Computed values

formula	symmetry	system	functional	remark	result
cubic copper	Fm-3m	substitutional Ag-S pair (both on Cu sites), cell with 108 lattice sites, actual separation 3.59 Å, nominal site separation 3.57 Å, 4 mutual host neighbours	r²SCAN	-	relaxation volume change ΔV_rel on pairing -0.2 Å^3; greatest distance moved by a host atom 0.08 Å; partial charge on silver from Bader analysis -0.18 e; minimum Ag-Cu distance 2.58 Å; displacement of Ag from the ideal lattice site 0.02 Å; partial charge on sulfur from Bader analysis -0.76 e
the product complex of the gas-phase ligand exchange Hf(CH3)Cl3 + Al(CH3)3 → Hf(CH3)2Cl2 + Al(CH3)2Cl	-	singlet	ωB97X-D3(BJ)	-	relative entropy at 298 K and 1 bar (vs. separated reactants) -159.9 J/(mol K); r_Cl–Al (extra reactant–reactant bond) 2.30 Å; Mayer bond order of the extra chlorine–aluminum bond connecting the two reactant fragments 0.63; Hirshfeld fragment charge (first reactant) 0.08 e
rutile GeO2	P42/mnm	Ag on Ge's site, net spin 2 μB at charge -1 and 1 μB at charge -2	HISS + one-dimensional multiphonon theory with HSE06 coupling	the carrier changes its orbital on the way; from an extrapolated curve; such values missed their lab check badly, and real capture can be far faster	direct nonradiative multiphonon electron capture cross section at T = 300 K, initial charge state -1 7.1e-17 cm²
reaction TiCpCl3* → TiCl3* + (Cp)* on Si/Ti-terminated Ti5Si3(0001)	-	-	harmonic transition-state theory on r2SCAN+rVV10//rev-vdW-DF2	the same calculation in rev-vdW-DF2 missed its lab check on barriers; run without spin, with rev-vdW-DF2's change with spin added; the program warned about an electronic state; it probably has a faster way to split; the saddle is mainly another motion than the bond's breaking	log10(kf/s⁻¹) at 200 °C -0.9; log10(kf/s⁻¹) at 300 °C 1.6; log10(kf/s⁻¹) at 400 °C 3.4; log10 kb (s⁻¹ per site, unit coverages) at 300 °C -15.2; log10 of the reaction probability per gas-surface collision at 300 °C 0.0
amorphous GaZnO_x (Ga/Zn = 1/5)	-	Zn atom (bonded to 4 O at 1.96 to 2.12 Å) (the lower in coupling of 2 such), quenched sample no. 4, free of defects	HSE06 on r2SCAN geometries	such values missed their lab check; a learned potential made the glass	electric quadrupole interaction constant C_Q(⁶⁷Zn) 22.3 MHz
(0001) surface of β-Si3N4 bearing 6.0 NH2 and 6.0 NH per square nanometer	-	band of the antisymmetric Si-N stretch of NH bonded to two Si (one mode per cell) at the reacting site after the step N-H* + Si(nPr)(OMe)3 → N-Si(nPr)(OMe)2* + MeOH, A_cell = 1.5 nm²	PBEsol	such values missed their lab check in r2SCAN+rVV10; the product may have lower forms	wave number (harmonic) 952 cm-1
gas-phase reaction Sc(OMe)3 → Sc(OMe)2 + OMe	-	-	PBE0-D3(BJ)	not checked against measurements	reaction entropy change at 298 K, 1 bar 160 J/(mol K)
4H-SiC (P63mc) with V on 2.78% of the Si sites (1.3×10²¹ cm⁻³)	-	periodic array of neutral dopants, site beside 4 C (quasi-cubic), at the undoped r2SCAN lattice, site symmetry m, no spin-orbit coupling	LAK on r2SCAN geometries	not checked against measurements; another form is close in energy, and other methods may prefer it	average minority-spin V d-level energy in the conduction band above the valence-band edge 3.37 eV; minority-spin V d resonant band minimum in the conduction band relative to the VBM 2.64 eV; highest energy of the minority-spin V d-like states in the conduction band above the top of the valence band 4.16 eV; degree of filling of the minority-spin vanadium d impurity level lying in the conduction band 0.0 %; fraction on the vanadium atom of the minority-spin V d level in the conduction band 63 %